Simulation summary

CuMn2O4 (space group P4122) was studied in r2SCAN, where its largest atom-resolved magnetic moment equals 3.75 Bohr magnetons, its saturation magnetisation μ_0M_s equals 0.16 T and its energetic preference for ferromagnetism over the lowest-lying alternative ordering equals -16 meV per magnetic atom.
Ra4BiAsO (space group P4/nmm) was studied in r2SCAN, where its net magnetic moment μ equals 0.0 μB per atom.
palladium(II) fluoride (PdF₂) (space group Pbcn) was studied in r2SCAN, where its largest atom-resolved magnetic moment equals 1.33 Bohr magnetons, its saturation magnetisation μ_0M_s equals 0.00 T and its energetic preference for ferromagnetism over the lowest-lying alternative ordering equals -110 meV per magnetic atom.
Within r2SCAN, Np₂Ti (space group P6/mmm) is found to have a largest atom-resolved magnetic moment of 2.54 Bohr magnetons, a saturation magnetisation μ_0M_s of 0.00 T, a Fermi-level spin polarization magnitude of 0.0 % and an energetic preference for ferromagnetism over the lowest-lying alternative ordering of -165 meV per magnetic atom.
Within HSE06, B₂Cu₂O₅ (space group P-1) is found to have a calculated bandgap of 3.7 eV.
Within r²SCAN+rVV10, F₆MgSnSr (space group Cmc2₁) is found to have an atomic volume of 16 Å³/atom.
AlCuMg₂Se₄ (space group Pmn2₁) was studied in HSE06, where its calculated min. direct gap equals 2.83 eV.
Cr₂Hg₃O₆ (space group R-3) was studied in a learned potential, which relaxed it where DFT didn't, where its MLIP equilibrium volume V0 equals 15.33 Å³/atom, its formation energy after relaxation with a machine-learned potential only equals -1.215 eV/atom and its MLIP hull distance at the MLIP-optimized geometry equals 95 meV atom⁻¹.
Within r2SCAN, Ca₂HgO₆Te (space group P2₁) (no spin) is found to have a ΔEf of -2.0 eV/atom.
O₆ReV₂ (space group P4₂/mnm) was studied in r2SCAN, where its largest atom-resolved magnetic moment equals 1.28 Bohr magnetons, its saturation magnetisation μ_0M_s equals 0.63 T, its Fermi-level spin polarization magnitude equals 100 % and its energetic preference for ferromagnetism over the lowest-lying alternative ordering equals 35 meV per magnetic atom.
Within r2SCAN, Ca₂Co₂Ge₅V (space group Ibam) (no spin) is found to have a density ρ of 6.08 g/cm^3, a cohesive energy per atom of 4.14 eV/atom and a D(EF) of 0.44 per eV per atom.
Within PBE, Ag₁₂In₃Tm₅ (space group R-3m) (no spin) is found to have a modulus of elasticity in shear of 16 GPa and a Young's modulus (Y) of 46 GPa.
In the lab, GaS (P63/mmc) shows a density of 3.75 g/cm³ (hexagonal). Within r²SCAN+rVV10, hexagonal gallium(II) sulfide is found to have a density ρ of 3.91 g/cm^3, an E_compound − E_competing phases of -92 meV atom⁻¹ and a cohesive energy per atom of 3.83 eV/atom.
Ba2BiPaO6 (space group R-3) was studied in HSE06, where its calculated bandgap equals 4.0 eV.
Within r2SCAN, F₆FeMn (space group P-1) is found to have a largest atom-resolved magnetic moment of 3.94 Bohr magnetons, a saturation magnetisation μ_0M_s of 0.12 T and an energetic preference for ferromagnetism over the lowest-lying alternative ordering of -87 meV per magnetic atom.
Within HSE06, F₄H₂Ni (space group Fdd2) is found to have a ΔEf of -2.0 eV/atom.
Within r2SCAN, P₂SSeZr₂ (space group P4mm) is found to have a modulus of elasticity in shear of 32 GPa and a Young's modulus (Y) of 78 GPa.
Within r2SCAN, Al₅H₄La₄Si₃ (space group Pmm2) (element: H) is found to have a hull distance of the fully H-depleted structure of 3 meV atom⁻¹.
Within r2SCAN, AgNiO₅Sr₃ (space group Imm2) is found to have an atomic volume of 15 Å³/atom.
LuPd2Al (space group Fm-3m) was studied in PBE, where its density ρ equals 9.81 g/cm^3, its E_compound − E_competing phases equals 46 meV atom⁻¹, its cohesive energy per atom equals 4.64 eV/atom and its D(EF) equals 0.47 per eV per atom.
Within HSE06, AsS₆Sb₃ (space group Pmc2₁) is found to have a calculated min. direct gap of 1.48 eV.
Cl₃NY₂ (space group P2₁/m) was studied in HSE06, where its calculated bandgap equals 4.2 eV.
Within r2SCAN, B₂Cr₃Re (space group Fdd2) (no spin) is found to have a ΔEf of -0.3 eV/atom.
Within r2SCAN, CdRhF6 (space group R-3) is found to have a F₂ release energy of 2.69 eV per molecule and a relative mass loss Δm/m0 for the first F₂ release step of 5.8 %.
F₆HfRa (space group Fm-3m) was studied in PBEsol, where its atomic volume equals 25 Å³/atom.
Sc2PdPt3Al2 (space group Pn-3m) was studied in PBE, where its atomic volume equals 16 Å³/atom.
Within r2SCAN, KGaS2 (space group I-42d) is found to have an atomic volume of 25 Å³/atom.
Within PBE, BaPtSi (space group I4₁md) is found to have a net magnetic moment μ of 0.0 μB per atom.
Within r2SCAN, ZnGa2S4 (space group P-42m) is found to have a calculated min. direct gap of 2.54 eV.
As₂Li₄Mg (space group R-3m) was studied in HSE06, where its calculated min. direct gap equals 1.80 eV.
SrCoN (space group Pbcm) (double counting: following, kelvin: 600) was studied in PBEsol+DMFT at 600 K, where its smaller of the magnetic-ion shares of the valence and conduction band edge states in DMFT, taken as 0 when no gap exists or a wide band sets it equals 0.0 %.
Within r2SCAN, KCr5O2N4 (space group P-3m1) (remark: the magnetic order is undecided) is found to have a net magnetic moment μ of 0.2 μB per atom.